Calculated properties

| crystal | symmetry | theory | E_f [eV atom⁻¹] |
|---|---|---|---|
| Hg2GeO4 | Pnma | DFT-r2SCAN | -0.91 |